interstitial H near the interface of orthorhombic HfO2(100) on amorphous SiO2, 2.8 Å into the amorphous SiO2 from interface 2, bonded to 1 O at charge +1, bonded to 1 Hf + 1 Si at charge -1 by HISS (remark: one site in one model; shallow levels aren't counted; its depth differs with its charge) => stable charge state (EF at VBM of orthorhombic HfO2) 1 e, stable charge state with the Fermi level at the CBM of orthorhombic HfO2 -1 e